We ran r²SCAN on orthorhombic Ba4Nb2O9 (No. 44) and found that its formation enthalpy is -3.13 eV atom⁻¹.

We ran r²SCAN+rVV10 on hexagonal Na3Ca3AlAs4 (No. 186) and found that its formation enthalpy is -1.04 eV atom⁻¹.

We ran r²SCAN on triclinic PrB2O4Cl (No. 2) and found that its formation enthalpy is -2.91 eV atom⁻¹.

We ran r²SCAN+U on hexagonal Ca2MnSF4 (No. 194) and found that its formation enthalpy is -3.39 eV atom⁻¹.

We ran PBEsol on tetragonal ZrGeTe (No. 129) and found that its formation enthalpy is -0.88 eV atom⁻¹.

We ran PBE on orthorhombic BeB2C2 (No. 59) and found that its formation enthalpy is -0.10 eV atom⁻¹.

When tetragonal Tl2NiCrCl6 (No. 123) is calculated with r²SCAN+U, the formation enthalpy is -1.16 eV atom⁻¹.

We ran r²SCAN+U on orthorhombic FeHfF6 (No. 71) and found that its formation enthalpy is -3.49 eV atom⁻¹.

We ran r²SCAN on monoclinic SnRu2Se2I4 (No. 12) and found that its formation enthalpy is -0.16 eV atom⁻¹.

We ran r²SCAN on hexagonal HfCuSn (No. 194) and found that its formation enthalpy is -0.28 eV atom⁻¹.

We ran PBE on ScAl (Fd-3m) and found that its formation enthalpy is -0.06 eV atom⁻¹.

We ran r²SCAN on monoclinic CaBe(CO3)F2 (No. 6) and found that its formation enthalpy is -2.86 eV atom⁻¹.